{"compound": "LaHF2", "space_group": "R3m", "method": "TASK", "remark": "doubtful", "hole mass (harmonic mean over directions) [m_e]": 4.087}
{"compound": "Sr2SF2", "space_group": "P-3m1", "method": "vdW-DF-C09", "remark": "doubtful", "hole mass (harmonic mean over directions) [m_e]": 1.429}
{"compound": "In4Al3P6As", "space_group": "Cm", "method": "GGA-PBEsol", "hole mass (harmonic mean over directions) [m_e]": 0.224, "shear modulus (Hill average) [GPa]": 36.62, "Young's modulus (Hill average) [GPa]": 94.16, "Poisson's ratio (Hill average)": 0.286, "Vickers hardness (empirical estimate) [GPa]": 5.530}
{"compound": "Be2Si2As3P", "space_group": "C2", "method": "r2SCAN+D3(BJ)", "hole mass (harmonic mean over directions) [m_e]": 0.248}
{"compound": "calcium magnesium telluride (Ca3MgTe4)", "space_group": "Pm-3m", "method": "r²SCAN", "hole mass (harmonic mean over directions) [m_e]": 0.307, "highest zone-centre vibration of the computed cell [cm⁻¹]": 183.6, "energy of mixing from CaTe and MgTe in the Fm-3m structure [meV/atom]": 37.93}
{"compound": "CsNaSe", "space_group": "P-6m2", "method": "WC", "hole mass (harmonic mean over directions) [m_e]": 0.689}
{"compound": "barium strontium calcium iodide (BaSrCa2I8)", "space_group": "Immm", "method": "optB88-vdW", "hole mass (harmonic mean over directions) [m_e]": 1.514, "highest zone-centre vibration of the computed cell [cm⁻¹]": 185.8}
{"compound": "zinc tin bromide (ZnSnBr6)", "space_group": "R-3", "method": "GGA-PBEsol", "hole mass (harmonic mean over directions) [m_e]": 0.501, "shear modulus (Hill average) [GPa]": 14.16, "Young's modulus (Hill average) [GPa]": 35.77, "elastic constant C11 [GPa]": 37.49, "elastic constant C12 [GPa]": 11.40}
{"compound": "CsNaLiLaI6", "space_group": "R3", "method": "TASK", "remark": "doubtful", "hole mass (harmonic mean over directions) [m_e]": 1.744}
{"compound": "calcium cadmium iodide (Ca2CdI6)", "space_group": "P-31m", "method": "r2SCAN+D3(BJ)", "hole mass (harmonic mean over directions) [m_e]": 0.750}
{"compound": "indium hafnium oxide (In4HfO8)", "space_group": "C2/m", "method": "DFT-LDA", "remark": "doubtful", "hole mass (harmonic mean over directions) [m_e]": 4.141}
{"compound": "GePb2Si2C4Sn", "space_group": "P1", "method": "r²SCAN", "hole mass (harmonic mean over directions) [m_e]": 0.148, "highest zone-centre vibration of the computed cell [cm⁻¹]": 733.3, "energy of mixing from GeSi4C4Sn and GePb4C4Sn in the I-4 structure [meV/atom]": 33.74}
{"compound": "Sn3SiO8", "space_group": "R-3", "method": "optB86b-vdW", "hole mass (harmonic mean over directions) [m_e]": 2.212}
{"compound": "RbIrSe2", "space_group": "P-3m1", "method": "TASK", "hole mass (harmonic mean over directions) [m_e]": 0.910}
{"compound": "CaBeSi2As4", "space_group": "I-4", "method": "r2SCAN+rVV10", "hole mass (harmonic mean over directions) [m_e]": 0.850}
{"compound": "cadmium tin oxide (CdSnO3)", "space_group": "R3c", "method": "SCAN", "hole mass (harmonic mean over directions) [m_e]": 2.136}